Calculated properties

KCu2TaS4 (Ama2) by HSE -> theoretical least direct gap 3.07 eV